Crystal & Space group & Functional & Result \\
\hline
Mg$_2$ZnNpO$_6$ & R3 & r2SCAN+U & per-atom electron population of the occupied Zn(3d) states 9.9; VBM-referenced center of mass of the occupied Zn 3d partial DOS -4.34 eV; per-atom electron population of the occupied Np(6d) states 1.7; VBM-referenced center of mass of the occupied Np 6d partial DOS -3.67 eV; per-atom electron population of the occupied Np(5f) states 3.6; VBM-referenced center of mass of the occupied Np 5f partial DOS -1.42 eV \\
La$_2$NiZrS$_5$ & Cmc2$_1$ & r2SCAN & per-atom electron population of the occupied S(3p) states 4.6; band center ε_3p − E$_F$ of occupied S states -3.98 eV \\
RaSrAm$_2$O$_6$ & P2$_1$/m & r2SCAN & per-atom electron population of the occupied Am(6d) states 1.5; VBM-referenced center of mass of the occupied Am 6d partial DOS -3.81 eV; per-atom electron population of the occupied Am(5f) states 5.9; VBM-referenced center of mass of the occupied Am 5f partial DOS -1.34 eV; per-atom electron population of the occupied O(2p) states 4.9; VBM-referenced center of mass of the occupied O 2p partial DOS -3.04 eV \\
Nb$_2$PdTe$_5$ & C2/m & r2SCAN+rVV10 & per-atom electron population of the occupied Te(5p) states 4.1; band center ε_5p − E$_F$ of occupied Te states -3.13 eV \\
BaAgZnGa$_2$ & I$\bar{4}$m2 & r2SCAN & per-atom electron population of the occupied Ga(4s) states 1.5; band center ε_4s − E$_F$ of occupied Ga states -6.17 eV; per-atom electron population of the occupied Ga(4p) states 2.8; band center ε_4p − E$_F$ of occupied Ga states -2.25 eV \\
K3LuGe2O7 & P63/mmc & r2SCAN & per-atom electron population of the occupied K(3p) states 6.0; VBM-referenced center of mass of the occupied K 3p partial DOS -11.99 eV; per-atom electron population of the occupied Lu(5d) states 1.3; VBM-referenced center of mass of the occupied Lu 5d partial DOS -2.34 eV; per-atom electron population of the occupied Lu(4f) states 14; VBM-referenced center of mass of the occupied Lu 4f partial DOS -1.20 eV \\
Cs$_2$Y$_2$NpSe$_6$ & C2/m & r2SCAN+rVV10 & per-atom electron population of the occupied Cs(5p) states 6.0; VBM-referenced center of mass of the occupied Cs 5p partial DOS -8.06 eV; per-atom electron population of the occupied Y(4d) states 1.7; per-atom electron population of the occupied Np(6d) states 2.3; per-atom electron population of the occupied Np(5f) states 3.9; VBM-referenced center of mass of the occupied Np 5f partial DOS -0.48 eV \\
La2Pt3ZnAl4 & P-4m2 & r2SCAN & per-atom electron population of the occupied Zn(3d) states 9.9; band center ε_3d − E$_F$ of occupied Zn states -7.52 eV; per-atom electron population of the occupied Al(3p) states 2.3; band center ε_3p − E$_F$ of occupied Al states -3.05 eV \\
Nb$_6$OsPt & Pm$\bar{3}$ & r2SCAN & per-atom electron population of the occupied Nb(4d) states 4.2; band center ε_4d − E$_F$ of occupied Nb states -2.31 eV; per-atom electron population of the occupied Os(5d) states 6.8; band center ε_5d − E$_F$ of occupied Os states -2.88 eV; per-atom electron population of the occupied Pt(5d) states 8.7; band center ε_5d − E$_F$ of occupied Pt states -4.39 eV \\
Rb$_3$Ce$_3$TiTe$_8$ & R$\bar{3}$m & r2SCAN+rVV10 & per-atom electron population of the occupied Rb(4p) states 6.0; VBM-referenced center of mass of the occupied Rb 4p partial DOS -11.74 eV; per-atom electron population of the occupied Ce(5d) states 1.8; per-atom electron population of the occupied Ce(4f) states 1.2; VBM-referenced center of mass of the occupied Ce 4f partial DOS -0.15 eV; per-atom electron population of the occupied Ti(3d) states 2.6 \\
C10H10Br4Cl2CuN2 & C2/c & r2SCAN+rVV10 & per-atom electron population of the occupied C(2p) states 2.6; VBM-referenced center of mass of the occupied C 2p partial DOS -5.68 eV; per-atom electron population of the occupied Br(4p) states 5.6; VBM-referenced center of mass of the occupied Br 4p partial DOS -1.39 eV; per-atom electron population of the occupied Cl(3p) states 5.0; VBM-referenced center of mass of the occupied Cl 3p partial DOS -3.66 eV \\
Sc$_3$PdCu$_2$In$_3$ & P$\bar{6}$2m & r2SCAN & per-atom electron population of the occupied In(5s) states 1.2; band center ε_5s − E$_F$ of occupied In states -6.04 eV; per-atom electron population of the occupied In(5p) states 2.6; band center ε_5p − E$_F$ of occupied In states -2.57 eV \\
Bi2W2O9 & Pbcn & r2SCAN & per-atom electron population of the occupied Bi(6s) states 1.8; VBM-referenced center of mass of the occupied Bi 6s partial DOS -7.85 eV; per-atom electron population of the occupied Bi(6p) states 1.3; VBM-referenced center of mass of the occupied Bi 6p partial DOS -3.27 eV; per-atom electron population of the occupied W(5d) states 3.1; VBM-referenced center of mass of the occupied W 5d partial DOS -4.45 eV \\
K$_2$NiZr$_2$F$_{12}$·6H$_2$O & P2$_1$/c & r2SCAN+U & per-atom electron population of the occupied O(2p) states 5.1; VBM-referenced center of mass of the occupied O 2p partial DOS -3.84 eV; per-atom electron population of the occupied H(1s) states 0.3; VBM-referenced center of mass of the occupied H 1s partial DOS -6.85 eV; per-atom electron population of the occupied F(2p) states 5.6; VBM-referenced center of mass of the occupied F 2p partial DOS -2.93 eV \\
MgNiIrIn & F-43m & r2SCAN & per-atom electron population of the occupied In(5p) states 2.7; band center ε_5p − E$_F$ of occupied In states -3.86 eV \\
RuSiP3O11 & R-3c & r2SCAN & per-atom electron population of the occupied O(2p) states 4.8; VBM-referenced center of mass of the occupied O 2p partial DOS -5.60 eV \\